Simulation summary

Li8CoO6 (space group P63cm); r²SCAN+U; magnetic moment per atom: 0.33 μB/atom
PbSb2O6-type strontium metaantimonate; r²SCANh, of the electrons alone, at long wavelengths; birefringence: 0.157; refractive index n: 1.768
orthorhombic Zn2CaO3 (space group Cmc21); AMSET without the carriers' screening of phonons (r²SCAN's bands fitted to HSE06's, with spin-orbit coupling); AMSET-calculated hole mobility μh at 900 K: 0.0 cm2/V·s; peak thermoelectric power factor (PF) for holes calculated with AMSET at 900 K: 2.5 μW/(cm K²); S (AMSET, p = 10¹⁹ cm⁻³, T = 900 K): 590 μV K⁻¹; dimensionless figure of merit at 900 K, optimized over hole concentration, for an assumed phonon thermal conductivity: 0.21; μh (AMSET, 900 K, second-best axis): 0.0 cm2/V·s; inverse hole lifetime due to polar phonons in the impurity-free crystal at 900 K: 949.2 per ps
CsCOF3 (space group P21/c); HSE06+D3; formation energy per atom: -2.14 eV per atom
beta-tantalum (space group P42/mnm); DFT-r2SCAN; magnetic moment per atom: 0.00 μB/atom
orthorhombic TaDyN2 (space group Pnma); DFT-r2SCAN; proportion of the positive part of the thermal expansion coefficient α at 300 K cancelled by phonons with Grüneisen parameter γ < 0, from the r2SCAN functional: 0.00 %; αV/3 at 300 K (r2SCAN, full QHA): 6.3 ppm/°C
hexagonal chromium dinitride (space group P63/mmc); G₀W₀@r²SCAN; calculated lowest direct energy gap at the G0W0 level including spin–orbit interaction: 0.99 eV; calculated energy difference between the lowest direct and fundamental quasiparticle gaps (G₀W₀ including spin–orbit coupling): 0.00 eV
Ag2CuSbTe4 (space group I-42m), (114) surface; r²SCAN+rVV10; specific surface energy: 0.42 J/m²